r²SCAN gives Li2CoSnS4 [Pc, #7] an average phonon frequency of the Li atoms of 324 cm-1, an average phonon frequency of the Co atoms of 178 cm-1, an average phonon frequency of the Sn atoms of 144 cm-1 and an average phonon frequency of the S atoms of 237 cm-1.